Calculated properties

Crystal  Symmetry  Method  Remark  Result
Ba2CuAgO8  P1  DFT (PBEsol)  doubtful: it relaxed to a cell whose proportions differ from the given one's by over 8%  directionally averaged hole effective mass (harmonic mean) 2.671 mₑ; Hill shear modulus 16.55 GPa; VRH Young's modulus 44.58 GPa; maximum zone-centre vibrational frequency of the computational cell 1197 cm-1; energy relative to the composition-weighted average of BaCuO4 and BaAgO4 in their P-1 forms 4.255 meV atom⁻¹; Poisson's ratio νH in the Hill approximation 0.347
NaCu2PSe4  #121  DFT-LDA  -  directionally averaged hole effective mass (harmonic mean) 0.642 mₑ
Lu2Sc3In2N7  #160  r2SCAN+D3(BJ)+SOC  -  directionally averaged hole effective mass (harmonic mean) 0.441 mₑ
Ba2AgAs  R-3m  TASK  doubtful  directionally averaged hole effective mass (harmonic mean) 1.918 mₑ
HfGe2Si3N8  #166  DFT (PBEsol)  -  directionally averaged hole effective mass (harmonic mean) 0.496 mₑ; Hill shear modulus 166.4 GPa; VRH Young's modulus 406.8 GPa; C11 502.3 GPa; C12 136.0 GPa
Mg3CdSSeTe2  #8  HSE06 hybrid DFT  doubtful  directionally averaged hole effective mass (harmonic mean) 0.512 mₑ
CaHgSe2  #166  EV93  -  directionally averaged hole effective mass (harmonic mean) 0.437 mₑ
half-Heusler TiIrAs  #216  DFT (PBEsol)  -  directionally averaged hole effective mass (harmonic mean) 0.419 mₑ; Hill shear modulus 66.32 GPa; VRH Young's modulus 177.9 GPa; C11 251.4 GPa; C12 154.1 GPa
ScGaCO  #166  DFT (PBEsol)  -  directionally averaged hole effective mass (harmonic mean) 0.295 mₑ; Hill shear modulus 109.5 GPa; VRH Young's modulus 272.2 GPa; C11 362.8 GPa; C12 86.08 GPa
CsLiAg2Te2  P-3m1  r2SCAN+D3(BJ)  -  directionally averaged hole effective mass (harmonic mean) 0.269 mₑ
Ba2SH2  P-3m1  DFT (PBEsol)  -  directionally averaged hole effective mass (harmonic mean) 0.651 mₑ; Hill shear modulus 19.96 GPa; VRH Young's modulus 50.78 GPa; C11 62.37 GPa; C12 21.99 GPa
Ca4PTe2Cl  #139  LDA (VWN)  doubtful  directionally averaged hole effective mass (harmonic mean) 0.728 mₑ
K2NaTa3O9  #164  DFT (PBEsol)  doubtful  directionally averaged hole effective mass (harmonic mean) 1.507 mₑ
SrCu2O4  #53  r2SCAN meta-GGA  doubtful: two programs disagree under PBEsol  directionally averaged hole effective mass (harmonic mean) 2.046 mₑ
Mg2BiAsP2  #1  SCAN+rVV10  doubtful  directionally averaged hole effective mass (harmonic mean) 0.229 mₑ
GaAl5PAs5  #156  SCAN  -  directionally averaged hole effective mass (harmonic mean) 0.280 mₑ